DFT results

HSE06 gives substitutional F on the O site in amorphous In-Zn-O (In:Zn = 1:3) (remark: a learned potential made the glass; not checked against measurements; the sites that gave a value needn't be typical) a standard deviation across sites of the reaction energy ΔE for V_O (q = 0) + ½F2 → filled vacancy (q = +1) at EF = E_CBM of 0.31 eV.